Calculated properties

r2SCAN run on Nb2Pd8Ge in Immm finished: average volume per atom = 16 Å³/atom